Calculated properties

Formula & System & Functional & Remark & Electronic energy of the singlet relative to the triplet [eV] \\
\hline
gaseous TiCp2 & name: bis(cyclopentadienyl)titanium & r2SCAN-D4//ωB97X-D3(BJ) & the singlet is spin-contaminated, so the true gap is probably about twice this & 0.28 \\
gaseous Zr(OiPr)⁺ & triplet, cation of: isopropoxozirconium & PBE0-D3(BJ)//ωB97X-D3(BJ) & the singlet is spin-contaminated, so the true gap is probably about twice this & 0.23 \\
gaseous OsF3⁺ & triplet, cation of: osmium trifluoride & PBE0-D3(BJ)//ωB97X-D3(BJ) & the singlet is spin-contaminated, so the true gap is probably about twice this & 0.40 \\
gaseous NiCpF & name: (cyclopentadienyl)fluoronickel & PBE0-D3(BJ)//ωB97X-D3(BJ) & the singlet is spin-contaminated, so the true gap is probably about twice this & 0.49 \\
gaseous ScCp2⁻ & triplet, anion of: bis(cyclopentadienyl)scandium & B2GP-PLYP-D3(BJ)//ωB97X-D3(BJ) & the singlet is spin-contaminated, so the true gap is probably about twice this; a ground state's spin is unsure; more diffuse functions might bind the anion more; the ion is at best metastable & 0.05 \\
gaseous Ti(NMe2)3⁻ & triplet, anion of: tris(dimethylamido)titanium & B2GP-PLYP-D3(BJ)//ωB97X-D3(BJ) & the singlet is spin-contaminated, so the true gap may differ much; a ground state's spin is unsure & 0.21 \\
gaseous IrCl & name: iridium monochloride & r2SCAN-D4//ωB97X-D3(BJ) & the singlet is spin-contaminated, so the true gap is probably about twice this & 0.36 \\
gaseous SiF(NH3)⁻ & triplet, in loosely held pieces, anion of: amminefluorosilicon & ωB97M-V//ωB97X-D3(BJ) & the singlet is spin-contaminated, so the true gap is probably about twice this & 0.25 \\
gaseous CCl⁻ & triplet, anion of: chloromethylidyne radical & ωB97M-V//ωB97X-D3(BJ) & the singlet is spin-contaminated, so the true gap is probably about twice this & 0.50 \\
gaseous RhMe & name: methylrhodium & ωB97M-V//ωB97X-D3(BJ) & the singlet is spin-contaminated, so the true gap may differ much; a ground state's spin is unsure & 0.12 \\
gaseous Nb(NtBu)Br & name: bromo(tert-butylimido)niobium & r2SCAN-D4//ωB97X-D3(BJ) & the singlet is spin-contaminated, so the true gap is probably about twice this & 0.23 \\
gaseous IrCl(NH2)⁺ & triplet, cation of: amidochloroiridium & PBE0-D3(BJ)//ωB97X-D3(BJ) & the singlet is spin-contaminated, so the true gap is probably about twice this & 0.21 \\
gaseous Bi(OMe) & name: methoxobismuth & ωB97M-V//ωB97X-D3(BJ) & the singlet is spin-contaminated, so the true gap is probably about twice this & 0.22 \\
gaseous NbCl4⁻ & triplet, anion of: niobium tetrachloride & r2SCAN-D4//ωB97X-D3(BJ) & the singlet is spin-contaminated, so the true gap is probably about twice this & 0.44 \\
gaseous RuI(CO)⁻ & triplet, anion of: carbonyliodoruthenium & ωB97M-V//ωB97X-D3(BJ) & the singlet is spin-contaminated, so the true gap is probably about twice this & 0.31 \\
gaseous TaH2F & name: fluorodihydridotantalum & PBE0-D3(BJ)//ωB97X-D3(BJ) & the singlet is spin-contaminated, so the true gap is probably about twice this & 0.26 \\